Simulation summary

According to DFT (r2SCAN), Ca<sub>2</sub>MoN<sub>3</sub> (space group P-1) has an elastic constant C<sub>24</sub> of -6.5 GPa, an elastic constant C<sub>25</sub> of -7.4 GPa, an elastic constant C<sub>26</sub> of 3.5 GPa, an elastic constant C<sub>34</sub> of 16.8 GPa, an elastic constant C<sub>35</sub> of 10.7 GPa and an elastic constant C<sub>36</sub> of 6.3 GPa.